| Crystal | Space group | experiment | Functional | Result |
|---|---|---|---|---|
| ScSeS | P-1 | - | DFT (r2SCAN) | optical permittivity ε<sub>opt</sub> 9.53; frequency of the lowest Γ-point optical mode 87 1/cm; maximum zone-center phonon frequency with LO-TO splitting 358 1/cm |
| Ba<sub>3</sub>Mo<sub>2</sub>O<sub>9</sub> | R-3c | - | r2SCAN+U | optical permittivity ε<sub>opt</sub> 4.11; frequency of the lowest Γ-point optical mode 58 1/cm; maximum zone-center phonon frequency with LO-TO splitting 845 1/cm |
| Ca<sub>2</sub>HfZrO<sub>6</sub> | P2<sub>1</sub>/c | - | DFT (r2SCAN) | optical permittivity ε<sub>opt</sub> 4.18; frequency of the lowest Γ-point optical mode 91 1/cm; maximum zone-center phonon frequency with LO-TO splitting 782 1/cm |
| Gd<sub>2</sub>GaAlO<sub>6</sub> | P2<sub>1</sub>/c | - | hybrid DFT (HSE06) | optical permittivity ε<sub>opt</sub> 4.01; frequency of the lowest Γ-point optical mode 95 1/cm; maximum zone-center phonon frequency with LO-TO splitting 714 1/cm |
| Ca<sub>9</sub>Y<sub>2</sub>O<sub>12</sub> | C2/m | - | hybrid DFT (HSE06) | optical permittivity ε<sub>opt</sub> 3.32; frequency of the lowest Γ-point optical mode 96 1/cm; maximum zone-center phonon frequency with LO-TO splitting 586 1/cm |
| SrHf(BO<sub>3</sub>)<sub>2</sub> | R-3 | - | hybrid DFT (HSE06) | optical permittivity ε<sub>opt</sub> 3.00; frequency of the lowest Γ-point optical mode 111 1/cm; maximum zone-center phonon frequency with LO-TO splitting 1421 1/cm |
| Ba<sub>3</sub>Nd<sub>2</sub>Ag<sub>2</sub>O<sub>5</sub>Te<sub>2</sub> | Cmc2<sub>1</sub> | - | DFT (r2SCAN) | optical permittivity ε<sub>opt</sub> 5.59; frequency of the lowest Γ-point optical mode 21 1/cm; maximum zone-center phonon frequency with LO-TO splitting 651 1/cm |
| MgZr<sub>2</sub>O<sub>5</sub> | Cmcm | - | hybrid DFT (HSE06) | optical permittivity ε<sub>opt</sub> 3.53; frequency of the lowest Γ-point optical mode 82 1/cm; maximum zone-center phonon frequency with LO-TO splitting 820 1/cm |
| Hf<sub>2</sub>ZrO<sub>6</sub> | Pca2<sub>1</sub> | - | DFT (r2SCAN) | optical permittivity ε<sub>opt</sub> 4.82; frequency of the lowest Γ-point optical mode 60 1/cm; maximum zone-center phonon frequency with LO-TO splitting 790 1/cm |
| GdLuGaAlO<sub>6</sub> | P2<sub>1</sub> | - | hybrid DFT (HSE06) | optical permittivity ε<sub>opt</sub> 3.92; frequency of the lowest Γ-point optical mode 91 1/cm; maximum zone-center phonon frequency with LO-TO splitting 717 1/cm |
| Tm<sub>2</sub>Hf<sub>2</sub>O<sub>7</sub> | P1 | - | hybrid DFT (HSE06) | optical permittivity ε<sub>opt</sub> 3.96; frequency of the lowest Γ-point optical mode 46 1/cm; maximum zone-center phonon frequency with LO-TO splitting 833 1/cm |
| A-type Y2O3 | P-3m1 | Y2O3 (Ia-3): electronic permittivity = 3.64 | DFT (r2SCAN) | optical permittivity ε<sub>opt</sub> 4.11; frequency of the lowest Γ-point optical mode 141 1/cm; maximum zone-center phonon frequency with LO-TO splitting 650 1/cm |
| Lu2MgAl4HfO12 | Pm | - | hybrid DFT (HSE06) | optical permittivity ε<sub>opt</sub> 3.63; frequency of the lowest Γ-point optical mode 109 1/cm; maximum zone-center phonon frequency with LO-TO splitting 815 1/cm |
| Nd<sub>2</sub>Si<sub>2</sub>O<sub>7</sub> | P-1 | - | hybrid DFT (HSE06) | optical permittivity ε<sub>opt</sub> 3.27; frequency of the lowest Γ-point optical mode 45 1/cm; maximum zone-center phonon frequency with LO-TO splitting 1084 1/cm |
| Y2HfO5 | C2/c | - | hybrid DFT (HSE06) | optical permittivity ε<sub>opt</sub> 3.71; frequency of the lowest Γ-point optical mode 97 1/cm; maximum zone-center phonon frequency with LO-TO splitting 719 1/cm |
| Y<sub>2</sub>Hf<sub>2</sub>O<sub>7</sub> pyrochlore | - | - | hybrid DFT (HSE06) | optical permittivity ε<sub>opt</sub> 3.97; frequency of the lowest Γ-point optical mode 35 1/cm; maximum zone-center phonon frequency with LO-TO splitting 806 1/cm |
| Bi<sub>3</sub>Mn<sub>2</sub>SbSeS<sub>7</sub> | Cm | - | PBEsol+U, on the structure from r2SCAN+rVV10 | optical permittivity ε<sub>opt</sub> 12.26 |
| Hf<sub>2</sub>B<sub>2</sub>O<sub>7</sub> | Pnma | - | DFT (r2SCAN) | optical permittivity ε<sub>opt</sub> 3.92; frequency of the lowest Γ-point optical mode 80 1/cm; maximum zone-center phonon frequency with LO-TO splitting 1183 1/cm |
| BaTb<sub>2</sub>O<sub>4</sub> | C2/m | - | DFT (r2SCAN) | optical permittivity ε<sub>opt</sub> 4.07 |
| AlTaO<sub>4</sub> | C2/m | - | DFT (r2SCAN) | optical permittivity ε<sub>opt</sub> 3.65; frequency of the lowest Γ-point optical mode 97 1/cm; maximum zone-center phonon frequency with LO-TO splitting 1049 1/cm |
| ZnMo<sub>2</sub>O<sub>7</sub> | P2<sub>1</sub> | - | DFT (r2SCAN) | optical permittivity ε<sub>opt</sub> 3.13; frequency of the lowest Γ-point optical mode 21 1/cm; maximum zone-center phonon frequency with LO-TO splitting 996 1/cm |
| Ba<sub>2</sub>SrO(O<sub>2</sub>)<sub>2</sub> | I4/mmm | - | DFT (r2SCAN) | optical permittivity ε<sub>opt</sub> 3.50; frequency of the lowest Γ-point optical mode 56 1/cm; maximum zone-center phonon frequency with LO-TO splitting 946 1/cm |
| BaMoO<sub>4</sub> | Pna2<sub>1</sub> | - | r2SCAN+U | optical permittivity ε<sub>opt</sub> 3.26; frequency of the lowest Γ-point optical mode 44 1/cm; maximum zone-center phonon frequency with LO-TO splitting 925 1/cm |
| LuScAl<sub>2</sub>O<sub>6</sub> | P2<sub>1</sub>/m | - | hybrid DFT (HSE06) | optical permittivity ε<sub>opt</sub> 3.77; frequency of the lowest Γ-point optical mode 128 1/cm; maximum zone-center phonon frequency with LO-TO splitting 805 1/cm |
| La<sub>2</sub>MoO<sub>6</sub> | C2/c | - | r2SCAN+U | optical permittivity ε<sub>opt</sub> 4.36; frequency of the lowest Γ-point optical mode 75 1/cm; maximum zone-center phonon frequency with LO-TO splitting 869 1/cm |
| Ba8Ta14WTcO48 | P312 | - | HSE06, on the structure from r2SCAN | optical permittivity ε<sub>opt</sub> 3.57 |
| Mg<sub>5</sub>PtV<sub>12</sub>O<sub>36</sub> | P-1 | - | DFT (r2SCAN) | optical permittivity ε<sub>opt</sub> 5.46; frequency of the lowest Γ-point optical mode 68 1/cm; maximum zone-center phonon frequency with LO-TO splitting 992 1/cm |